| Crystal | Space group | System | Functional | Remark | Calculated VBM–CBM gap [eV] | experimental value |
|---|---|---|---|---|---|---|
| barium strontium lead oxide Ba₂SrPbO | #123 | +2.4% (001) biaxial strain | HSE06 hybrid DFT | - | 0.19 | - |
| GST124 | #160 | uniaxial strain ε = -3% along [11̄00] | rev-vdW-DF2 | - | 0.00 | - |
| ordered In₀.₅Al₀.₅Sb | #160 | - | revPBE | - | 0.19 | - |
| cinnabar-type mercury telluride | - | -0.5% (0001) biaxial strain | GW (G₀W₀@PBE) | - | 1.08 | unstrained HgTe (F-43m): band gap 0.0 eV (300 K) |
| ordered W₀.₇₅Mo₀.₂₅Se₂ | #187 | - | HSE06 hybrid DFT | - | 1.31 | - |
| strontium aluminum tin oxide SrAl₂SnO₆ | #155 | - | HSE06@PBE | - | 2.19 | - |
| cesium sodium lanthanum chloride | #123 | - | DFT-LDA | - | 3.65 | - |
| ordered Si₀.₅Ge₀.₅ | #8 | - | HSE06@PBE | - | 1.02 | Si0.5Ge0.5 (alloy, amorphous): optical gap 1.43 eV (film, hydrogenated a-Si,Ge:H, about 50 at.% Ge, magnetron sputtered, Tauc plot) |
| indium monotelluride | - | free-standing 2D crystal | DFT-LDA | - | 1.73 | - |
| Al₂Zr₄CO | #164 | at the lattice parameters of Ti₄Al₂CO | SCAN | - | 0.00 | - |
| cupric oxide | #131 | uniaxial strain ε = -1% along [100] | GGA-PBEsol | - | 0.00 | - |
| L1₁-ordered CuPt | - | - | revPBE | - | 0.00 | - |
| Al₂Ga₂N₃Sb | #6 | -0.75% (001) biaxial strain | LAK | - | 0.00 | - |
| Ag-Al compound AgAl | #187 | -1.6% (0001) biaxial strain | revPBE+D3(BJ)+SOC | - | 0.00 | - |
| ordered Sn₀.₅Ge₀.₅O₂ | #65 | - | PBE0@PBE | - | 3.07 | - |
| silver bismuth oxide AgBiO₂ | #99 | - | PBE0@PBE | doubtful: the step to a band edge, which was taken from another method's bands, may not hold here | 1.77 | - |
| CrOF | - | free-standing 2D crystal | HSE06 hybrid DFT | - | 4.10 | - |
| Mg8SnSiGe2 | I4/mmm | - | HSE03 | - | 0.29 | - |
| ordered CdS₀.₂₅Se₀.₅Te₀.₂₅ | #25 | - | revPBE | - | 0.64 | - |
| calcium tin antimonide Ca₂SnSb | #38 | under biaxial strain of +2.4% in the (010) plane, other dimensions fixed | DFT-LDA | - | 0.00 | - |
| zinc-blende ZnSe | F-43m | - | PBEsol+U | - | 1.50 | band gap 2.82 eV (zincblende, 0 K) |
| B1 barium telluride | - | - | HSEsol | - | 2.26 | - |
| tin monoxide | - | free-standing 2D crystal, biaxial in-plane strain ε = +2% | GGA-PBE | - | 2.88 | - |
| tantalum vanadium nitride TaVN₂ | #174 | +1.5% strain along [0001], no Poisson relaxation | GGA-PBE | - | 0.00 | - |